First-principles data

At the r²SCAN+rVV10 level, LaSF(001) (P4/nmm) covered by BaTiO3(100) (P4mm) shows a work of separation W_sep of 1.09 J m-2, a shortest interatomic distance across the interface of 2.51 Å and an interfacial dipole of 0.0176 eV.

At the r²SCAN+rVV10 level, C2/m NbAs2(20-1) on P-4m2 Si3Ge(210) [diamond structure (310)] (remark: this method failed a lab check: work of separation) shows a work of separation W_sep of 1.81 J m-2.

At the r²SCAN+rVV10 level, F-43m CdS(110) on P63/mmc AgAlO2(10-10) shows a work of separation W_sep of 0.633 J m-2, a shortest interatomic distance across the interface of 2.27 Å and an interfacial dipole of 0.299 eV.

At the r²SCAN+rVV10 level, YZn(111) (Pm-3m) covered by Au(111) (Fm-3m) shows a work of separation W_sep of 3.16 J m-2, a shortest interatomic distance across the interface of 2.64 Å and a V_CPD of 2.72 eV.

At the r²SCAN+rVV10 level, BaS(100) (Fm-3m) covered by HfO2(001) (Pbca) shows a work of separation W_sep of 0.965 J m-2, a shortest interatomic distance across the interface of 2.53 Å and an interfacial dipole of 2.50 eV.

According to r²SCAN+rVV10, Fm-3m CaF2(110) on Fd-3m Si(110), fit 4 has a work of separation W_sep of 0.645 J m-2, a shortest interatomic distance across the interface of 1.72 Å and an interfacial dipole of -2.79 eV.

At the r²SCAN+rVV10 level, Pm-3m KMgF3(100) on P4/nmm BaHfN2(001) shows a work of separation W_sep of 2.13 J m-2, a shortest interatomic distance across the interface of 2.11 Å and an interfacial dipole of 1.38 eV.

According to r²SCAN+rVV10, Bi2Te3(0001) (R-3m) covered by GaSe(0001) (P-6m2) has a work of separation W_sep of 0.210 J m-2, a shortest interatomic distance across the interface of 3.72 Å and an interfacial dipole of -0.0416 eV.

According to r²SCAN+rVV10, CaSe(100) (Fm-3m) covered by Y2C3(100) (I-43d) (remark: this method failed a lab check: work of separation) has a work of separation W_sep of 0.814 J m-2.

According to r²SCAN+rVV10, LaAsTe(100) (Pnma) covered by SrHCl(001) (P4/nmm), coincidence cell 3 has a work of separation W_sep of 0.377 J m-2, a shortest interatomic distance across the interface of 2.86 Å and an interfacial dipole of 0.187 eV.

At the r²SCAN+rVV10 level, BaTiO3(010) (Amm2) covered by Nb2AlC(0001) (P63/mmc) (remark: this method failed a lab check: work of separation) shows a work of separation W_sep of 2.10 J m-2.

According to r²SCAN+rVV10, BaTe(100) (Fm-3m) covered by RbYS2(0001) (R-3m) has a work of separation W_sep of 0.158 J m-2, a shortest interatomic distance across the interface of 3.68 Å and an interfacial dipole of -0.590 eV.

At the r²SCAN+rVV10 level, GaN(110) (F-43m) covered by BeO(11-20) (P63mc) shows a work of separation W_sep of 0.694 J m-2, a shortest interatomic distance across the interface of 1.64 Å and an interfacial dipole of 0.302 eV.

At the r²SCAN+rVV10 level, CaP(10-10) (P-62m) covered by NaCl(100) (Fm-3m) shows a work of separation W_sep of 0.600 J m-2, a shortest interatomic distance across the interface of 2.78 Å and an interfacial dipole of -0.903 eV.

At the r²SCAN+rVV10 level, Fd-3m MgAl2O4(111) on Pmc21 AlGaN2(100) [wurtzite (11-20)] shows a work of separation W_sep of 2.33 J m-2, a shortest interatomic distance across the interface of 1.79 Å and an interfacial dipole of -0.888 eV.

According to r²SCAN+rVV10, LuVO4(110) (I41/amd) covered by RbMnF3(111) (Pm-3m) has a work of separation W_sep of 1.25 J m-2, a shortest interatomic distance across the interface of 2.05 Å and an interfacial dipole of 0.383 eV.

According to r²SCAN+rVV10, Al2O3(100) (C2/m) covered by ZnS(110) (F-43m), coincidence cell 2 has a work of separation W_sep of 0.325 J m-2, a shortest interatomic distance across the interface of 2.25 Å and an interfacial dipole of 0.126 eV.

At the r²SCAN+rVV10 level, BaSi2O5(100) (Pnma) covered by BaCl2(001) (Pnma) shows a work of separation W_sep of 0.838 J m-2, a shortest interatomic distance across the interface of 2.66 Å and an interfacial dipole of 1.26 eV.

According to r²SCAN+rVV10, La2O3(01-11) (P-3m1) covered by InSe(0001) (P63/mmc), coincidence cell 2 has a work of separation W_sep of 0.358 J m-2, a shortest interatomic distance across the interface of 3.07 Å and an interfacial dipole of 0.303 eV.

At the r²SCAN+rVV10 level, GaAs(110) (F-43m) covered by ZrS3(001) (P21/m) shows a work of separation W_sep of 0.264 J m-2, a shortest interatomic distance across the interface of 3.38 Å and an interfacial dipole of 0.0376 eV.

According to r²SCAN+rVV10, AlN(11-20) (P63mc) covered by LaPb3(110) (Pm-3m) (remark: this method failed a lab check: work of separation) has a work of separation W_sep of 0.952 J m-2.

According to r²SCAN+rVV10, P42/mnm SnO2(100) on Pnma CaSc2O4(001) has a work of separation W_sep of 1.72 J m-2, a shortest interatomic distance across the interface of 2.03 Å and an interfacial dipole of 1.28 eV.

According to r²SCAN+rVV10, Mn2Au(103) (I4/mmm) covered by Ni3Sn4(100) (C2/m) has a work of separation W_sep of 2.68 J m-2, a shortest interatomic distance across the interface of 2.35 Å and a V_CPD of -0.0685 eV.

According to r²SCAN+rVV10, P63/mmc Ti(0001) on P63/mmc C(0001) has a work of separation W_sep of 2.11 J m-2, a shortest interatomic distance across the interface of 2.19 Å and a V_CPD of 0.332 eV.

At the r²SCAN+rVV10 level, Fm-3m Au(111) on P63/mmc GaS(0001) (remark: this method failed a lab check: work of separation) shows a work of separation W_sep of 0.481 J m-2.

According to r²SCAN+rVV10, PdCoO2(0001) (R-3m) covered by Ti(0001) (P63/mmc), coincidence cell 2 has a work of separation W_sep of 6.50 J m-2, a shortest interatomic distance across the interface of 2.32 Å and a V_CPD of 0.169 eV.

At the r²SCAN+rVV10 level, Na2PtO2(001) (Immm) covered by GaAs(110) (F-43m) shows a work of separation W_sep of 0.362 J m-2, a shortest interatomic distance across the interface of 3.14 Å and an interfacial dipole of 1.11 eV.

According to r²SCAN+rVV10, Pb2ZrTiO6(110) (I4mm) [perovskite (100)] covered by PbTiO3(100) (P4mm) has a work of separation W_sep of 2.43 J m-2, a shortest interatomic distance across the interface of 2.00 Å and an interfacial dipole of 0.297 eV.

According to r²SCAN+rVV10, CuInO2(11-20) (R-3m) covered by ZnSe(110) (F-43m) has a work of separation W_sep of 0.639 J m-2, a shortest interatomic distance across the interface of 1.98 Å and an interfacial dipole of 0.538 eV.

At the r²SCAN+rVV10 level, Fm-3m HfN(100) on Im-3m Ta(100) shows a work of separation W_sep of 5.11 J m-2, a shortest interatomic distance across the interface of 2.14 Å and a V_CPD of -1.73 eV.

At the r²SCAN+rVV10 level, Fm-3m Al(100) on Ia-3 Lu2O3(110) (remark: this method failed a lab check: work of separation) shows a work of separation W_sep of 1.21 J m-2.

At the r²SCAN+rVV10 level, Imma BaAg2(011) on P4/mmm NbIr(101) shows a work of separation W_sep of 1.82 J m-2, a shortest interatomic distance across the interface of 2.76 Å and a V_CPD of -1.96 eV.